PBEsol gives a single W adatom on Cu(111) with Co in a quarter of its top layer (remark: the same calculation in r2SCAN+rVV10 missed its lab check on metal adatoms; the adatom is metastable, as it's lower once it enters or rearranges the surface; the added element's arrangement is assumed) an adsorption energy from the free atom (negative if bound) of -5.401 eV.